DFT results

V$_{2}$O$_{5}$(001) on top of KAuO$_{2}$(011) by r2SCAN+rVV10 with HSE06 band edges → valence offset (film less substrate) -1.68 eV, conduction offset (film less substrate) -1.75 eV
ZnSnSb$_{2}$(110) on top of CdSnAs$_{2}$(110) by r2SCAN+rVV10 (remark: not checked against measurements) → valence offset (film less substrate) 0.58 eV, conduction offset (film less substrate) 0.63 eV
Pm-3m KMgF3(100) on P63/mmc MoS2(0001) by r2SCAN+rVV10 with HSE06 band edges → valence offset (film less substrate) -3.36 eV, conduction offset (film less substrate) 4.99 eV
BaCu$_{2}$O$_{2}$(112) on top of CeO$_{2}$(111) by r2SCAN+rVV10 with HSE06 band edges → valence offset (film less substrate) 1.74 eV, conduction offset (film less substrate) 0.85 eV